Calculations on the initial uptake of tetrakis(dimethylamido)hafnium after the inhibitor bis(dimethylamino)dimethylsilane (100 Pa; a full layer wherever it stays) on bare W(110) surface versus a methylated amorphous SiO2 surface used to model SiOCH, with 2.8 Si-CH3 and 1.4 OH per nm² (precursor pressure at the surface 10 Pa) with transition-state theory on r²SCAN+rVV10 (no better than guessing on published processes) (remark: this method missed its lab check on sticking probabilities; first steps on ideal surfaces, not a film's selectivity; one patch of a glass that a learned potential made; the slab may have a lower form; this approach missed its lab check on selectivity; uptake on SiOCH is rough; uptake on W(110) may be too high) yield a log10(R_W(110)/R_SiOCH) for uptake at 150 °C of -11.4, a log10(R_W(110)/R_SiOCH) for uptake at 250 °C of -9.5 and a log10(R_W(110)/R_SiOCH) for uptake at 350 °C of -8.2.